According to ωB97M-V//ωB97X-D3(BJ), the gas-phase dissociation Ge(dmamp)2⁻ (rearranged) → Ge(dmamp)⁻ (rearranged) + dmamp (dmamp: 1-dimethylamino-2-methyl-2-propoxo) (remark: not checked against measurements; the ion is at best metastable) has an E_diss at 0 K of 3.46 eV. At the ωB97M-V//r2SCAN+rVV10 level, HfCl4 on bare TiO2 anatase (101) (coverage 0.86 per nm², intact) (remark: not checked against measurements) shows an adsorption energy (negative if bound) of -2.72 eV.